Computed values

Task: estimate the DFT-HSE06 result for monoclinic Cd2 S1 Se3 Sn1 [Cm] (uniaxial strain ∥ [001]: +3.6%).
Answer: distance from cadmium to the furthest atom in its first coordination sphere 2.677 Å and average lateral strain -1.046 %

Task: estimate the DFT-PBEsol result for H2CdF4 [C2/m] (at 7.5 GPa).
Answer: distance from cadmium to the furthest atom in its first coordination sphere 2.299 Å and (V − V0)/V0 -13.23 %

Task: estimate the DFT-HSE06 result for monoclinic Cd4 Hg2 Se1 Te5 [Cm] (1 GPa).
Answer: distance from cadmium to the furthest atom in its first coordination sphere 2.848 Å and (V − V0)/V0 -2.277 %

Task: estimate the DFT-HSE06 result for orthorhombic Cd1 Cs1 La1 Te3 [Cmcm] (uniaxial strain ∥ [100]: +1.5%).
Answer: distance from cadmium to the furthest atom in its first coordination sphere 2.925 Å and average lateral strain -0.419 %

Q: What does DFT-HSE06 give for monoclinic Cd1 Pb4 Te5 [C2/m] (4.5 GPa)?
A: The distance from cadmium to the furthest atom in its first coordination sphere is 3.030 Å and the (V − V0)/V0 is -8.139 %.

Q: What does DFT-r2SCAN give for monoclinic As3 Cd2 I1 [C2/c] (under biaxial strain of +2% in the (010) plane)?
A: The distance from cadmium to the furthest atom in its first coordination sphere is 3.021 Å and the (010) out-of-plane strain is -1.602 %.

Q: What does DFT-HSE06 give for monoclinic Cd2 Mg1 Te3 [Cc] (uniaxial strain ∥ [010]: +1%)?
A: The distance from cadmium to the furthest atom in its first coordination sphere is 2.850 Å and the average lateral strain is -0.334 %.

Task: estimate the DFT-r2SCAN result for orthorhombic Ag3 Cd6 Sr1 Zn1 [Amm2] (4 GPa).
Answer: distance from cadmium to the furthest atom in its first coordination sphere 3.430 Å and (V − V0)/V0 -5.581 %

Task: estimate the DFT-r2SCAN result for orthorhombic ordered Cu2Zn0.5Cd0.5AlTe4 [Amm2] (under biaxial strain of -0.5% in the (001) plane).
Answer: distance from cadmium to the furthest atom in its first coordination sphere 2.791 Å and (001) out-of-plane strain 0.677 %

Q: What does DFT-r2SCAN give for CdHg3MgSe5 [Imm2] (at 4.5 GPa)?
A: The distance from cadmium to the furthest atom in its first coordination sphere is 2.594 Å and the (V − V0)/V0 is -7.259 %.

Q: What does DFT-HSE06 give for LiCdInSe3 [Cm] (+1% biaxial strain in the (010) plane)?
A: The distance from cadmium to the furthest atom in its first coordination sphere is 2.718 Å and the (010) out-of-plane strain is -0.677 %.

Q: What does DFT-r2SCAN give for Sr2CdGeN [P21/m] (-3% biaxial strain in the (001) plane)?
A: The distance from cadmium to the furthest atom in its first coordination sphere is 2.155 Å and the (001) out-of-plane strain is 2.276 %.

Task: estimate the DFT-r2SCAN result for Mg2Cd2HgTe5 [Cm] (+2% biaxial strain in the (001) plane).
Answer: distance from cadmium to the furthest atom in its first coordination sphere 2.862 Å and (001) out-of-plane strain -2.330 %

Task: estimate the DFT-r2SCAN result for orthorhombic Cd3 S1 Te2 [Imm2] (under biaxial strain of -3% in the (001) plane).
Answer: distance from cadmium to the furthest atom in its first coordination sphere 2.821 Å and (001) out-of-plane strain 4.153 %

Q: What does DFT-HSE06 give for monoclinic Cd1 Pb3 Se1 Te3 [Cm] (4 GPa)?
A: The distance from cadmium to the furthest atom in its first coordination sphere is 3.135 Å and the (V − V0)/V0 is -8.656 %.

Task: estimate the DFT-HSE06 result for monoclinic Cd1 Mg4 O6 Zn1 [C2] (uniaxial strain ∥ [010]: -1%).
Answer: distance from cadmium to the furthest atom in its first coordination sphere 2.309 Å and average lateral strain 0.248 %

Task: estimate the DFT-r2SCAN result for orthorhombic ordered Cd0.2Hg0.8Se0.2Te0.8 [Imm2].
Answer: distance from cadmium to the furthest atom in its first coordination sphere 2.850 Å

Q: What does HSE06+D3 give for monoclinic Cd1 Cl1 I1 [P21/m] (uniaxial strain ∥ [001]: +3.6%)?
A: The distance from cadmium to the furthest atom in its first coordination sphere is 2.982 Å and the average lateral strain is -1.209 %.

Q: What does DFT-r2SCAN give for monoclinic ordered Mg0.2Cd0.4Hg0.4Te [C2/m] (2 GPa)?
A: The distance from cadmium to the furthest atom in its first coordination sphere is 3.060 Å and the (V − V0)/V0 is -3.669 %.

Q: What does DFT-r2SCAN give for Rb2PbCd2Se4 [C2/m] (at 4 GPa)?
A: The distance from cadmium to the furthest atom in its first coordination sphere is 2.767 Å and the (V − V0)/V0 is -11.09 %.

Q: What does HSE06+D3 give for monoclinic Cd1 N3 [P21/c] (4 GPa)?
A: The distance from cadmium to the furthest atom in its first coordination sphere is 3.099 Å and the (V − V0)/V0 is -10.66 %.

Task: estimate the DFT-r2SCAN result for orthorhombic ordered Cd0.4Mg0.6S0.6Se0.4 [Imm2] (under biaxial strain of -0.8% in the (010) plane).
Answer: distance from cadmium to the furthest atom in its first coordination sphere 2.630 Å and (010) out-of-plane strain 0.778 %

Q: What does DFT-HSE06 give for monoclinic ordered Cs2Zn0.5Cd0.5SbH [Pm] (uniaxial strain ∥ [001]: -1%)?
A: The distance from cadmium to the furthest atom in its first coordination sphere is 1.872 Å.

Q: What does DFT-HSE06 give for triclinic ordered CuZn0.5Cd0.5GaS3 [P1] (under biaxial strain of +2.4% in the (001) plane)?
A: The distance from cadmium to the furthest atom in its first coordination sphere is 2.632 Å and the (001) out-of-plane strain is -1.485 %.

Q: What does HSE06+D3 give for monoclinic C2H6Cd [P21/c] (1 GPa)?
A: The distance from cadmium to the furthest atom in its first coordination sphere is 2.131 Å and the (V − V0)/V0 is -9.525 %.

Task: estimate the DFT-HSE06 result for monoclinic ordered Cd0.5Hg0.5S0.75Se0.25 [Pm] (under biaxial strain of -1.5% in the (010) plane).
Answer: distance from cadmium to the furthest atom in its first coordination sphere 2.637 Å and (010) out-of-plane strain 1.480 %

Task: estimate the DFT-r2SCAN result for monoclinic ordered Cd0.25Hg0.25Zn0.5Te [Cm] (under biaxial strain of -1% in the (001) plane).
Answer: distance from cadmium to the furthest atom in its first coordination sphere 2.812 Å and (001) out-of-plane strain 1.074 %